Crystal; Case; Theory; Remark; Result
fluorine-on-oxygen substitutional defect in InGaZnO4 (amorphous, low density, 5.53 g/cm³); oxygen site, nearest neighbors in the defect-free cell: Ga 1.83 Å, Zn 1.98 Å, In 2.16 Å, Zn 2.49 Å; r²SCAN; "a learned potential made the glass; not checked against measurements; one site in one model; in a larger cell the conduction band may take its electrons"; transition level (+1/-1) below Ec -0.69 eV
interstitial oxygen in amorphous indium gallium oxide (In:Ga = 1:1); at a site where it rests at charge 0 as a peroxide ion, with O bonded to In at 2.17 Å, In at 2.19 Å, and O bonded to Ga at 1.96 Å, Ga at 2.20 Å, In at 2.29 Å; r²SCAN; "a learned potential made the glass; not checked against measurements, and a related check on crystals missed; a single hole may be bound too weakly; one site in one model"; "acceptor level (0/-1) below Ec 0.54 eV; double acceptor level (-1/-2) below Ec 1.19 eV; acceptor level (0/-1) above Ev 1.26 eV; double acceptor level (-1/-2) above Ev 0.61 eV"
substitutional F at the O site in a-InGaZnO with In:Ga:Zn = 3:2:1; at an O site originally bonded to Ga at 1.88 Å, Zn at 2.15 Å, In at 2.17 Å, Ga at 2.25 Å; DD-PBE0; "a learned potential made the glass; not checked against measurements; one site in one model"; transition level (+1/-1) below Ec -0.05 eV
interstitial O2 molecule in amorphous In-Ga-Zn oxide (In:Ga:Zn = 1:2:1); adjacent to a void, where the 0 charge state is a spin-triplet O2 molecule with one O coordinated to Zn at 2.37 Å and the other to no cation; HSE; "a learned potential made the glass; not checked against measurements, and a related check on crystals missed; one site in one model; includes a lasting rearrangement of the glass"; "transition level (0/-2) below Ec 0.75 eV; acceptor level (0/-1) below Ec 0.82 eV; double acceptor level (-1/-2) below Ec 0.68 eV"
substitutional N at the O site in a-InGaZnO with In:Ga:Zn = 1:1:4; at an O site with original Zn–O bond lengths of 1.94, 1.99, 2.01 and 2.02 Å; r²SCAN; "a learned potential made the glass; not checked against measurements, and a related check on crystals missed; a single hole may be bound too weakly; one site in one model; may include the glass's own relaxation; in a larger cell the conduction band may take its electrons"; "acceptor level (0/-1) below Ec 0.33 eV; acceptor level (0/-1) above Ev 0.92 eV"
interstitial hydrogen in amorphous indium gallium zinc oxide (In:Ga:Zn = 2:3:1); independent structural model 7 with 174 atoms; HISS; "a learned potential made the glass; not checked against measurements"; "E_CBM − ε(+1/-1) for the lowest-energy site at each q (hydride only at q = -1) -0.41 eV; (+1/-1) charge transition level below the conduction band minimum, between the most stable site of each charge state -0.41 eV"
substitutional F at the O site in a-InGaZnO with In:Ga:Zn = 2:1:2; O site, original bond lengths 1.90 Å (Ga) and 2.05, 2.05, 2.05 Å (Zn); HISS; "a learned potential made the glass; not checked against measurements; one site in one model; includes a lasting rearrangement of the glass"; transition level (+1/-1) below Ec -0.97 eV